We ran r2SCAN meta-GGA on SnFe10Ge (C2/m) (with the lattice vectors of Fe10SnPb) and found that its mean nearest-neighbor separation is 2.529 Å and its mean distance d_avg of the 14 nearest atoms from the Ge site is 2.761 Å.
We ran r2SCAN+D3(BJ) on O (I4/mmm) (remark: doubtful) and found that its mean nearest-neighbor separation is 1.220 Å, its distance from oxygen to the closest atom in its first coordination shell is 1.220 Å and its first-shell O bond distance (max.) is 1.220 Å.
When LuGe (lutetium monogermanide) (Cmcm) (with the lattice vectors of YGe) is calculated with r2SCAN meta-GGA, the mean nearest-neighbor separation is 2.849 Å and the mean distance d_avg of the 7 nearest atoms from the Lu site is 3.035 Å.
When Al2SrCa2As4 (C2/m) (shear strain of +6.75% between the [001] and [010] directions) is calculated with DFT (PBEsol), the mean nearest-neighbor separation is 2.633 Å, the distance from arsenic to the closest atom in its first coordination shell is 2.432 Å and the first-shell As bond distance (max.) is 2.578 Å.